Q: What does rev-vdW-DF2 give for the reaction Rh(CH2CHCH2)(CO)2* → Rh(CH2CHCH2)(CO)* + CO* on Rh(211) precovered with 11.2 H per nm² (1.07 nm² cell)?
A: The length of the breaking Rh-C bond in the transition state is 2.53 angstrom, the imaginary frequency of the transition state (magnitude, rigid slab) is 136 1/cm, the q_Bader(ads) at the TS is -0.29 e and the zero-point energy correction to the forward activation energy is -0.01 eV.